{"compound": "cubic ScZrPd6", "space_group": "Fm-3m, No. 225", "system": "spin-orbit: if heavy", "method": "r2SCAN", "resistivity at 300 K of a square wire 8 nm wide in r2SCAN, with any correction for spin-orbit coupling [μΩ cm]": 14.7}
{"compound": "(100) cubic VMnCoGa surface", "space_group": "F-43m, No. 216", "method": "r2SCAN", "surface energy [J/m2]": 2.05}
{"compound": "Ag2InAlTe4", "space_group": "Pc", "method": "r2SCAN", "shear modulus [GPa]": 15, "Young's modulus [GPa]": 41}
{"compound": "monoclinic Na2PdTeS", "space_group": "Cm, No. 8", "method": "rev-vdW-DF2", "formation energy [eV/atom]": -0.74}
{"compound": "Gd3GaO6", "space_group": "Cmc21", "system": "(221) surface", "method": "r2SCAN", "remark": "may be polar", "surface energy [J/m2]": 1.19}
{"compound": "KFePtO4", "space_group": "P2/m", "method": "r²SCAN+U", "density [g/cm³]": 5.80, "energy above competing phases [meV/atom]": -4}
{"compound": "rhombohedral MgSi10C10", "space_group": "R3m, No. 160", "method": "PBEsol", "density [g/cm³]": 3.19, "energy above competing phases [meV/atom]": 22}
{"compound": "rhombohedral MoSiP4", "space_group": "R3m, No. 160", "method": "HSE06", "complexity factor of the holes in HSE06": 6.8, "hole mass in HSE06, in the lightest direction [mₑ]": 0.47, "hole mass in HSE06, in the heaviest direction [mₑ]": 0.84, "least vertical distance from the holes' band to the next, near its edge, in HSE06 [eV]": 0.69, "assured complexity factor of the holes in HSE06": 3.1, "assured density-of-states mass of the holes in HSE06 [mₑ]": 1.25}
{"compound": "BaRh2Ge2", "space_group": "I4/mmm", "method": "PBEsol", "bulk modulus [GPa]": 74}
{"compound": "(1-11) triclinic CuGaGeSiAs2P2 surface", "space_group": "P1, No. 1", "method": "r2SCAN", "remark": "may be polar", "surface energy [J/m2]": 1.00}
{"compound": "(100) monoclinic Ga2Ti2O7 surface", "space_group": "C2/m, No. 12", "method": "r2SCAN", "surface energy [J/m2]": 0.75}
{"compound": "cubic Au3Sn", "space_group": "Pm-3m, No. 221", "method": "r2SCAN", "spin polarisation of the current, negative for the minority spin [%]": 0.00, "lowest plasma frequency of any direction [eV]": 7.28, "highest plasma frequency of any direction [eV]": 7.28, "resistivity times mean free path [10⁻¹⁶ Ω m²]": 10.3, "resistivity times mean free path, along the best axis [10⁻¹⁶ Ω m²]": 10.3, "resistivity times mean free path, along the worst axis [10⁻¹⁶ Ω m²]": 10.3}